MACE-MPA-0 (machine-learned potential) predicts that PdNi3SiGe3 [Pm] has a lowest optical phonon at the zone centre (negative if imaginary) of 94.53 cm⁻¹.
PET-OMAD-S (machine-learned potential) predicts that GeSbCl [#156] (remark: doubtful: it relaxed to a cell whose proportions differ from the given one's by over 8%) has a lowest optical phonon at the zone centre (negative if imaginary) of 63.49 cm⁻¹.
GFN1-xTB (tight binding) predicts that C₇Sn [#156] has a lowest optical phonon at the zone centre (negative if imaginary) of 105.8 cm⁻¹.
PBE+U predicts that La₂PbTiO₆ [#148] has a lowest optical phonon at the zone centre (negative if imaginary) of 74.43 cm⁻¹.